Computed values

1. YScPa2O8 [#111]: r²SCAN net magnetic moment 0.00 μB/atom
2. PdAl2O4 [#2]: r²SCAN net magnetic moment 0.00 μB/atom
3. Cu3BO3 [#155]: r2SCAN+rVV10 net magnetic moment 0.00 μB/atom
4. LiPbNdIrO6 [P21]: r²SCAN (remark: 4f moments left out) net magnetic moment 0.00 μB/atom
5. GaSi3 [#53]: r²SCAN net magnetic moment 0.00 μB/atom
6. Sr2BiFeO6 [#12]: r2SCAN+U net magnetic moment 0.00 μB/atom
7. PtP2 [C2/c]: r2SCAN+rVV10 net magnetic moment 0.00 μB/atom
8. FeScGaAlN4 [P21]: r²SCAN net magnetic moment 0.00 μB/atom
9. Pb3Se4 [#5]: r2SCAN+rVV10 net magnetic moment 0.00 μB/atom
10. Cu4ZrO4 [#13]: r²SCAN net magnetic moment 0.00 μB/atom
11. NdCuO3 [#167]: HSE (remark: 4f moments left out) net magnetic moment 0.00 μB/atom
12. FeAlTiTe4 [#156]: r²SCAN net magnetic moment 0.00 μB/atom
13. ZrOs3 [#221]: r²SCAN net magnetic moment 0.00 μB/atom
14. S2N2 [#14]: HSE06+D3 net magnetic moment 0.00 μB/atom
15. spinel MnCr2O4: r²SCAN net magnetic moment 0.29 μB/atom; vs experiment: saturation moment per atom 0.171 μB (spinel, 4 K)
16. Na2OsF7 [P21/c]: r²SCAN (remark: the magnetic order is undecided) net magnetic moment 0.05 μB/atom
17. Sc5C2 [#166]: r²SCAN (remark: the magnetic order is undecided) net magnetic moment 0.00 μB/atom
18. V3PdSb3 [#5]: r2SCAN+rVV10 net magnetic moment 0.12 μB/atom
19. ZnFeO2 [Pmc21]: r2SCAN+U net magnetic moment 0.00 μB/atom
20. TeSeO [#166]: r2SCAN+rVV10 net magnetic moment 0.00 μB/atom
21. LiInSnP2S [Pca21]: r²SCAN net magnetic moment 0.00 μB/atom
22. WO2 [Pbcn]: r²SCAN net magnetic moment 0.00 μB/atom
23. NaSc3Sb2O8 [P-3m1]: r2SCAN+rVV10 net magnetic moment 0.00 μB/atom
24. BiCu3O4 [#59]: r2SCAN+rVV10 net magnetic moment 0.00 μB/atom